Computed values

GeMg2SiSr2 (space group P-6m2, no. 187) by DFT-r2SCAN -> electron mass (in the ab plane) 0.16 m_e, electron mass (along c) 0.85 m_e
C26H24N2O10S2Zn (space group P-1, no. 2) by r2SCAN+rVV10 -> quadrupole coupling size (Zn) 14.5 MHz, highest NQR line (Zn) 4.30 MHz, field gradient Vzz (S) -20.0 ×10²¹ V/m², field gradient's asymmetry (S) 0.40, quadrupole coupling size (S) 33.5 MHz, highest NQR line (S) 17.2 MHz
Rb2SnTe5 (space group I4/mcm, no. 140) by r2SCAN+rVV10 -> calculated least direct gap 0.81 eV, calculated band gap with spin-orbit coupling 0.76 eV
Rh5Si2Y3 (space group P4/mbm, no. 127) by DFT-r2SCAN -> wavelength (dip in reflectance) 410 nm, reflectance (dip in reflectance) 34 %
BaH6N2Se2 (space group P-1, no. 2) by r2SCAN+rVV10 -> energy above hull 10 meV/atom, cohesive energy 3.54 eV/atom, density 3.52 g/cm³
Ga4MoTi3 (space group Pmn21, no. 31) by DFT-r2SCAN -> calculated band gap 0.00 eV
IrRh3Sc4 (space group I4/mmm, no. 139) by DFT-r2SCAN -> permittivity at 633 nm (ε1) -7.5, permittivity at 633 nm (ε2) 11
ordered W0.25Mo0.75S2 (space group P-6m2, no. 187) by r2SCAN+rVV10 -> bulk modulus 58 GPa
GaPd8Sb2 (space group C2/m, no. 12), 121Sb Mössbauer spectrum by DFT-r2SCAN -> isomer shift against InSb (Sb) 1.58 mm/s, quadrupole coupling (Sb) -2.35 mm/s, field gradient Vzz (Sb) 5.35 ×10²¹ V/m², field gradient's asymmetry (Sb) 0.30
Cu2Hf3Ni (space group Cmmm, no. 65) by DFT-r2SCAN -> formation energy -0.19 eV/atom
C12H9N3O2S (space group P-1, no. 2) by r2SCAN+rVV10 -> formation energy -0.07 eV/atom
Bi2Ga4O9 (space group Pbam) by DFT-r2SCAN -> elastic constant (C44) 68.3 GPa, elastic constant (C55) 45.3 GPa, elastic constant (C66) 77.3 GPa